Computed values

Compound & Space group & System & Functional & Remark & Result \\
\hline
C1 Hf2 N3 Nb2 & Cmmm, orthorhombic & - & GAM & - & density of states within about 0.2 eV of the Fermi energy 0.318 states/eV per atom \\
K$_2$PbSnAs$_2$ (potassium lead tin arsenide) & P3m1, trigonal & - & GGA-PBEsol & - & lowest ω$_{opt}$(Γ) (< 0 if imaginary) 31.79 cm⁻¹ \\
YMnSi (yttrium manganese silicide) & P4/nmm, tetragonal & - & GGA-PBEsol & - & lowest ω$_{opt}$(Γ) (< 0 if imaginary) 129.4 cm⁻¹ \\
C1 Ge4 Si1 Sn2 & Fmm2, orthorhombic & +1.6% [001] uniaxial strain & HSE & - & average volume per atom 22.0 Å3/atom \\
Nb1 S3 Se1 W1 & P3m1, trigonal & - & r2SCAN+rVV10 & doubtful: it includes the strain energy of another functional's geometry & enthalpy of formation -0.99 eV per atom \\
As1 Au2 Bi1 Ca2 & P3m1, trigonal & - & optB88-vdW & - & enthalpy of formation -0.75 eV per atom \\
SrCa2P2 & P-3m1 & - & TASK & - & harmonic average of the effective mass of holes over crystal directions 1.035 m0 \\
zirconium titanium silver nitride (ZrTi2AgN) & #123 & uniaxial strain ∥ [110]: +2% & MGGAC & - & density of states within about 0.2 eV of the Fermi energy 0.777 states/eV per atom \\